Calculated properties

Calculations on SnCo3Ge2 in P6/mmm with PBEsol+DMFT yield a largest lasting moment of a d shell in the paramagnet of 0.060 μB, a largest instantaneous moment of a d shell of 1.364 μB and a mass enhancement of the quasiparticles of 1.268.